Calculated properties

K₄Na₄SOSe₂ (I4mm) by HSE06 -> calculated band gap E<sub>g</sub> 2.80 eV
antiperovskite AgMn<sub>3</sub>N (Pm-3m) by r²SCAN+rVV10 (remark: not the ground state) -> calculated band gap E<sub>g</sub> 0.00 eV
SrAgZn2Ga (Imm2), on the lattice of SrMgZn2Ga by HSE06 -> calculated band gap E<sub>g</sub> 0.00 eV
intermetallic AgLaPt (P4/nmm) by HSEsol+SOC -> calculated band gap E<sub>g</sub> 0.00 eV
mercury bismuth fluoride (HgBi<sub>2</sub>F<sub>8</sub>) (C2/m) by r²SCAN+SOC -> calculated band gap E<sub>g</sub> 3.56 eV
Pd5Ge7 (I4mm) by r²SCAN -> calculated band gap E<sub>g</sub> 0.00 eV
rhombohedral FeBiO<sub>3</sub>, -3% equibiaxial strain in (0001) by HSE06 -> calculated band gap E<sub>g</sub> 3.58 eV
MoHfS<sub>3</sub>Te (P3m1), 0.5 GPa by MS-PBEl -> calculated band gap E<sub>g</sub> 0.00 eV
intermetallic Co<sub>2</sub>FeZn (P4/mmm) by r²SCAN+rVV10 -> calculated band gap E<sub>g</sub> 0.00 eV
intermetallic MoMnFeAl (P4mm), +1.2% equibiaxial strain in (100) by HSEsol -> calculated band gap E<sub>g</sub> 0.00 eV
RbIF<sub>6</sub> (R-3) by r²SCAN -> calculated band gap E<sub>g</sub> 4.32 eV
wurtzite GaN (P63mc), +2% biaxial strain in the (10-10) plane by PBE0 -> calculated band gap E<sub>g</sub> 3.56 eV [measured: unstrained GaN (P63mc): band gap 3.39 eV (300 K)]
SiC (C2/m), -3.6% uniaxial strain parallel to [100] by r²SCAN -> calculated band gap E<sub>g</sub> 0.32 eV [measured: unstrained SiC (4H, P63mc): band gap 3.23 eV (300 K)]
niobium titanium germanide (NbTiGe) (I4/mmm), in the unit cell of HfTiGe by HSE06 -> calculated band gap E<sub>g</sub> 0.00 eV
copper phosphide (CuP) (Cmcm) by LDA -> calculated band gap E<sub>g</sub> 0.00 eV
intermetallic Zn<sub>3</sub>Ga (P-1) by HISS -> calculated band gap E<sub>g</sub> 0.00 eV
scandium zirconium nitride (ScZr<sub>2</sub>N<sub>3</sub>) (C2/m) by LDA -> calculated band gap E<sub>g</sub> 0.00 eV
BeZn4S3Te2 (R3m) by AM05 -> calculated band gap E<sub>g</sub> 0.53 eV
cadmium scandium sulfide (CdSc<sub>2</sub>S<sub>4</sub>) (P-42m), in the unit cell of CdAl<sub>2</sub>S<sub>4</sub> by HSE03 -> calculated band gap E<sub>g</sub> 2.74 eV [measured: unstrained CdSc2S4 (spinel, Fd-3m): band gap 2.3 eV]
Zn<sub>3</sub>Mg<sub>2</sub>STe<sub>4</sub> (R3m), +0.5% equibiaxial strain in (11-20) by CAM-B3LYP -> calculated band gap E<sub>g</sub> 4.53 eV
intermetallic ScCoZn (Imma) by PBEsol+SOC -> calculated band gap E<sub>g</sub> 0.00 eV
Ag<sub>2</sub>La<sub>2</sub>Ca<sub>2</sub>SeS<sub>5</sub> (Cm) by HSE06 -> calculated band gap E<sub>g</sub> 1.75 eV
intermetallic Li<sub>2</sub>AgSn (Fm-3m) by HSE06 -> calculated band gap E<sub>g</sub> 0.00 eV
intermetallic HfZrCu (P4/mmm), in the unit cell of HfTiCu by HSE12+SOC -> calculated band gap E<sub>g</sub> 0.00 eV